Calculated properties

When the gas-phase reaction Ga(NH2)2(NMe2) → Ga(NH2)2 + NMe2 is calculated with PBE0-D3(BJ), the Ga-L bond length in the reactant (L = leaving ligand, bound through N) is 1.810 Å, the total Mayer-Wiberg bond order to the leaving ligand is 0.91, the relaxed force constant (1/compliance constant) of the scissile bond is 373 N/m, the Bader fragment charge of the leaving ligand before dissociation is -0.55 e and the unrelaxed electronic dissociation energy is 317 kJ mol⁻¹. We ran transition-state theory on optB88-vdW//r2SCAN+rVV10 on the reaction Ru(PhEt)(Et-chd) → Ru(PhEt)* + Et-chd (Ru(PhEt)(Et-chd) = (1-ethyl-1,4-cyclohexadiene)(ethylbenzene)ruthenium) at a full inhibitor layer of (dimethylamino)trimethylsilane (bound by SiMe3(NMe2) + H* → SiC3H9* + C2H7N; 2.8 per nm²) on a-SiO2 slab with 4.1 surface OH per nm² (at a gas pressure of 10 Pa, in a 1.45 nm² simulation cell) (remark: not checked against measurements; a higher saddle may lie on the way; from a constrained structure, not a true saddle; one patch of a glass that a learned potential made; the constraint may raise the top; the slab has a lower form; the top is only rough; with estimated vibrations) and found that its log10 of the reaction probability per impingement at T = 250 °C is -36.5. We ran RPBE + dilute-defect thermodynamics on PtAl2 [Fm-3m] (Pt excess of 0.2 at.%) (remark: the same calculation in r2SCAN missed its lab check on diffusion in compounds; a lower path may exist) and found that its effective activation energy for Pt vacancy-mediated diffusion at 300 °C (formation + migration) is 4.77 eV, its Arrhenius activation energy of Al antisite-vacancy pair diffusion at 300 °C, including defect formation and migration is 6.29 eV and its Arrhenius activation energy of Pt antisite-vacancy pair diffusion at 300 °C, including defect formation and migration is 3.87 eV. When antipolar orthorhombic Pbca HfO2 (cell relaxed to zero stress) is calculated with r2SCAN, the shortest lattice parameter of the pseudocubic cell is 5.006 Å, the b_pc (a_pc ≤ b_pc ≤ c_pc) is 5.062 Å and the largest pseudocubic lattice parameter is 5.229 Å. When the elementary step CH2CHCHCH2* + O* → CH2CHCCH2* + OH* on Ru(10-15) is calculated with optB88-vdW//rev-vdW-DF2 (remark: the same calculation in rev-vdW-DF2 missed its lab check), the activation energy E_a (reference: reactants adsorbed separately) is 2.15 eV. When the gas-phase dissociation Si(NMe2)2(OEt)⁻ → Si(NMe2)(OEt) + NMe2⁻ is calculated with ωB97M-V//ωB97X-D3(BJ) (remark: not checked against measurements), the ΔE_diss(0 K) is 2.52 eV. When an As dopant on a N site in cubic BN (net charge +2 e) is calculated with HSE06 (remark: rough, as its electronic state depends on the k-points), the As–B interatomic distance (3 closest B neighbours) is 1.82 Å and the distance between As and its 4th closest B neighbour is 2.07 Å. We ran r2SCAN on near-interfacial V_O defect containing 2 added H atoms, a-Al2O3 on a-In3GaZn2O8 (0.4 Å into the a-In3GaZn2O8 from interface 1) (remark: one site in one model; a lower structure may be missing; not checked against measurements) and found that its total energy gain from adding 2 free H atoms, charge state +2 throughout is 5.08 eV.